Calculated properties

compound & system & theory & remark & result \\
\hline
the transition state for diffusion of F into the Al-terminated θ-CuAl2(001) surface & 1.4 F atoms/nm², between its most stable site up to 2.15 Å deep and that 2.15 to 5 Å deep & rev-vdW-DF2 & - & ν_⊥(F) (lower of two modes perpendicular to the path, fixed host) 216 cm^-1; F vibrational frequency (higher of two transverse modes, frozen lattice) 348 cm^-1 \\
added fluorine atom in amorphous W₂C & one structural model, energetically preferred site, distances to W: 2.22, 2.22, 2.31, 2.49 Å & r2SCAN & a most stable site has a host atom moved to another place, and a lower one may have been missed; a learned potential made the glass & ν_min of the three F modes (host fixed) 241 cm^-1; F vibrational frequency (host atoms fixed, middle of three modes) 315 cm^-1; F vibrational frequency (frozen host, highest of three modes) 352 cm^-1 \\
the transition state for diffusion of F into the Al-terminated NiAl(100) surface & 1.5 F atoms/nm², between its most stable site up to 2.15 Å deep and that 2.15 to 4.3 Å deep & rev-vdW-DF2 & - & ν_⊥(F) (lower of two modes perpendicular to the path, fixed host) 316 cm^-1; F vibrational frequency (higher of two transverse modes, frozen lattice) 403 cm^-1 \\
subsurface interstitial F under the Si-terminated PtSi(011) surface & axes b < a < c, the most weakly bound atom of an adsorbed layer of 5.1 F atoms/nm² (4 per cell), with the others left on the surface, most stable site up to 2.37 Å deep & rev-vdW-DF2 & - & F local vibrational mode (LVM) frequency, lowest of three, host frozen 164 cm^-1; middle of the three vibrational frequencies of F (host atoms fixed) 245 cm^-1; F vibrational frequency (highest of three modes, frozen lattice) 533 cm^-1 \\
adatom of fluorine on the Al₃Ti(110) surface terminated by aluminum atoms & fluorine coverage of 1.4 nm⁻², most stable position & rev-vdW-DF2 & - & F local vibrational mode (LVM) frequency, lowest of three, host frozen 74 cm^-1; middle of the three vibrational frequencies of F (host atoms fixed) 233 cm^-1; F vibrational frequency (highest of three modes, frozen lattice) 341 cm^-1 \\
Co/Si-terminated CoSi₂(110) with F in a subsurface interstitial position & most favorable subsurface site in the 2.15–4.3 Å depth range for the most weakly adsorbed atom at a coverage of 9.9 F atoms per nm² (8 per supercell), the rest left on the surface & rev-vdW-DF2 & the layer reconstructs the surface, and other reconstructions may be lower; a host atom moved far off its site & F local vibrational mode (LVM) frequency, lowest of three, host frozen 171 cm^-1; middle of the three vibrational frequencies of F (host atoms fixed) 308 cm^-1; F vibrational frequency (highest of three modes, frozen lattice) 385 cm^-1 \\